First-principles data

Task: estimate the BEEF-vdW result for WNi4 in I4/m.
Answer: density of states within about 0.4 eV of the Fermi level 0.989 states/eV per atom

Q: What does BEEF-vdW give for arsenic incorporated on the silicon sublattice in calcium aluminum silicide (Ca₄Al₃Si) in Pmm2 (1 out of 4)?
A: The substitution energy is -1.19 eV.

Task: estimate the GGA-PBEsol result for the Mg-Fe-Rh-Pt compound MgFeRhPt in F4̄3m.
Answer: energy of formation -0.32 eV/atom

Q: What does HSE give for rhodium incorporated on the calcium sublattice in calcium aluminum oxide (CaAl₂O₄) in P2₁/m (1 out of 4)?
A: The theoretical widest gap near the Fermi level is 3.446 eV, the theoretical gap between filled and empty levels is 3.446 eV, the net spin moment of the cell is 3 μB and the largest spin moment on one atom is 2.356 μB.

Task: estimate the GGA-PBEsol result for CuBi2S4 in C2/m.
Answer: volume 21.5 Å³/atom

Task: estimate the HSE result for gold incorporated on the iridium sublattice in V-Ir-Ni compound V₆IrNi in Pm3̄ (1 out of 4).
Answer: density of states within about 0.4 eV of the Fermi level 0.748 states/eV per atom

Q: What does SOGGA give for HfZr2Zn3 in P4/mmm?
A: The density of states within about 0.2 eV of the Fermi level is 0.252 states/eV per atom.

Q: What does HSE give for a neutral Si vacancy (next to 2 Ge and 2 Si) in SnGe2Si5 in Pmm2 (32-atom cell, from the pure elements) (remark: doubtful: it includes the strain energy of another functional's geometry)?
A: The defect formation energy is 3.54 eV.

Task: estimate the GGA-PBEsol result for PoRa in Fm3̄m.
Answer: energy of formation -1.43 eV/atom

Q: What does r²SCAN give for a neutral Zr vacancy in HfZr4C4 in I4/m (36-atom cell)?
A: The density of states within about 0.4 eV of the Fermi level is 0.278 states/eV per atom.

Q: What does HSE give for the (112̄0) surface plane of lanthanum iron tin oxide (La₂FeSnO₆) in R3̄ (d_slab = 11.6 Å) (remark: not the ground state)?
A: The theoretical band gap is 2.62 eV.

Task: estimate the r2SCAN+D3(BJ) result for titanium platinum selenide (Ti₂Pt₃Se₁₀) in C2/m.
Answer: energy of formation -0.76 eV/atom

Task: estimate the GGA-PBEsol result for a thin (112̄0)-oriented layer of barium palladium arsenide (BaPdAs) (thickness: approx. 9 Å).
Answer: lattice constant a 4.713 Å, lattice constant b 7.468 Å, mean distance to the nearest neighbour 2.711 Å and height between the outermost atoms 6.528 Å

Task: estimate the LDA result for gold gallium sulfide (AuGaS₂) in Cc.
Answer: theoretical smallest direct gap 1.764 eV

Task: estimate the HSEsol result for the (110) surface plane of Ir-Rh-Zn-Sn compound IrRhZnSn in F4̄3m (d_slab = 6.6 Å).
Answer: work function 4.82 eV

Q: What does GGA-PBEsol give for BaSiTe3 in P-1?
A: The mean electron mass is 0.38 m_e.

Task: estimate the r²SCAN result for a neutral arsenic vacancy (site 1 of 3) in Al₅As₃GaP₃ in Pm (24-atom supercell, referenced to the pure elements).
Answer: defect formation energy 4.38 eV

Q: What does r²SCAN give for Se substituting for As (site 2 of 2) in Ga7P3As4 in R3 (1 in 8)?
A: The theoretical widest gap near the Fermi level is 1.363 eV and the theoretical gap between filled and empty levels is 0.000 eV.

Task: estimate the GGA-PBEsol result for ordered Hg₀.₅Zn₀.₅S in Cm.
Answer: mean electron mass 0.07 m_e

Task: estimate the HLE17 result for perovskite O₃TiY in Pnma.
Answer: largest spin moment on one atom 0.906 μB
In the lab, it shows an ordered moment of 0.77 μB (powder, for Ti, low temperature, neutron diffraction).

Task: estimate the HSE result for a neutral cesium vacancy (6-fold site) in Cs₃F₇Ge in P4/mbm (44-atom supercell, referenced to the pure elements) (remark: doubtful: it includes the strain energy of another functional's geometry).
Answer: defect formation energy 6.50 eV

Task: estimate the EAM (force field) result for the Pt-Pd-Ni compound PtPdNi₂ in R3̄m.
Answer: volume 13.3 Å³/atom

Task: estimate the r²SCAN result for the (112̄0) surface plane of Sr-Zn compound SrZn₂ in P6₃/mmc (d_slab = 8.7 Å).
Answer: mean distance to the nearest neighbour 2.763 Å, distance between the film's outermost nuclei 7.689 Å and shortest distance between two atoms 2.482 Å

Task: estimate the GGA-PBEsol result for a thin (100)-oriented layer of ordered Hf₀.₅Ti₀.₅VO₄ (≈10-Å-thick layer, indices in the ordered crystal's lattice basis).
Answer: density of states within about 0.2 eV of the Fermi level 0.292 states/eV per atom, spin polarisation near the Fermi level 95.94 % and largest spin moment on one atom 0.908 μB

Q: What does HSE give for cadmium incorporated on the silver sublattice in ordered Sr₀.₇₅Ca₀.₂₅Ag in P4/mmm (1 out of 16)?
A: The density of states within about 0.4 eV of the Fermi level is 0.638 states/eV per atom.

Q: What does r²SCAN give for magnesium nickel oxide (Mg₃Ni₂O₆) in I4/mmm?
A: The density of states within about 0.4 eV of the Fermi level is 0.207 states/eV per atom, the spin polarisation near the Fermi level is 43.72 % and the largest spin moment on one atom is 0.780 μB.

Task: estimate the GGA-PBEsol result for CaMg4Sn3 in P4/mmm.
Answer: energy of formation -0.31 eV/atom

Task: estimate the HSEsol result for the (001) surface plane of Nb-Fe compound Nb₈Fe in Fmmm (d_slab = 6.8 Å).
Answer: density of states within about 0.2 eV of the Fermi level 0.773 states/eV per atom, spin polarisation near the Fermi level 2.42 % and largest spin moment on one atom 2.946 μB

Task: estimate the r2SCAN+rVV10 result for the (110) surface of TaRuFeAl in F-43m (4.2 Å film).
Answer: surface energy 2.87 J/m2

Task: estimate the GGA-PBEsol result for yttrium scandium aluminum nitride (YSc₄AlN₆) in C2/m.
Answer: shear modulus (Hill average) 149.0 GPa, Young's modulus (Hill average) 358.8 GPa, Poisson's ratio (Hill average) 0.204, longitudinal speed of sound in a polycrystal 9.294 km/s, transverse speed of sound in a polycrystal 5.669 km/s and elastic Debye temperature 829.9 K

Q: What does rVV10 give for Cl substituting for S (site 3 of 6) in Ge3Bi2S6 in Cm (1 in 18)?
A: The density of states within about 0.4 eV of the Fermi level is 0.236 states/eV per atom.

Q: What does HSE give for arsenic incorporated on the sulfur sublattice in rubidium potassium sulfide (RbKS) in Pnma (1 out of 8)?
A: The theoretical widest gap near the Fermi level is 1.168 eV, the theoretical gap between filled and empty levels is 1.168 eV, the net spin moment of the cell is 1 μB and the largest spin moment on one atom is 0.670 μB.